Computed values

* cubic PbTe (110)/cubic RuSi (110) interface, fit 2: r2SCAN+rVV10 with HSE06 band edges band offset VBM(PbTe) − VBM(RuSi) -0.560 eV, band offset CBM(PbTe) − CBM(RuSi) -0.871 eV
* rock-salt LiF (100)/rhombohedral Al₄C₃ (0001) interface: r2SCAN+rVV10 with HSE06 band edges band offset VBM(LiF) − VBM(Al₄C₃) -5.86 eV, band offset CBM(LiF) − CBM(Al₄C₃) 3.85 eV